DFT results

## Ti2W in I4/mmm, tetragonal
DFT (PBEsol) results
density of states within about 0.2 eV of the Fermi level: 1.697 states/eV per atom
mean Fermi velocity: 2.742 10⁵ m/s

## WRu3Si2 in P4/mmm
DFT (PBEsol) results
density of states within about 0.2 eV of the Fermi level: 0.378 states/eV per atom